| Formula | Space group | System | Functional | Lowest ω_opt(Γ) (< 0 if imaginary) [1/cm] |
|---|---|---|---|---|
| CoAgTe₄ | #10 | at 1 gigapascals | SevenNet-l3i5 (machine-learned potential) | 47.56 |